Calculated properties

compound; space group; case; theory; result; observed
Hf3MoN4; Imm2; -; PBEsol; calculated band gap 0.00 eV; -
cubic CsTlCl3; Fm-3m; +3% uniaxial strain along [111]; HSE06@PBE; calculated band gap 0.94 eV; unstrained CsTlCl3 (perovskite): optical gap 2.5 eV (approximate)
CaGaGeH; P3m1; +1% biaxial strain in the (0001) plane; PBE; calculated band gap 0.37 eV; -
Li2TaNbO6; Amm2; -1.5% biaxial strain in the (100) plane; PBEsol; "lattice constant a 5.673 Å; lattice constant b 6.464 Å; lattice constant c 7.426 Å; density 4.680 g/cm³; mean distance to the nearest neighbour 1.892 Å; shortest distance from Nb to its first shell of neighbours 1.770 Å"; -
Ba2ZrRuO6; C2/m; -; PBE; largest spin moment on one atom 1.380 μB; -
WMoCSi; Pmm2; -; PET-OMAD-S (machine-learned potential); "shear modulus (Hill average) 83.32 GPa; Young's modulus (Hill average) 224.8 GPa; Poisson's ratio (Hill average) 0.349; longitudinal speed of sound in a polycrystal 5.865 km/s; transverse speed of sound in a polycrystal 2.823 km/s; elastic Debye temperature 404.9 K"; -
Ga3PAs2; P3m1; +2.25% shear strain between [1-100] and [0001]; GLLB-SC; calculated smallest direct gap 1.445 eV; -
GaAlAs2; F-43m; -; GFN1-xTB (tight binding); volume 22.8 Å³/atom; -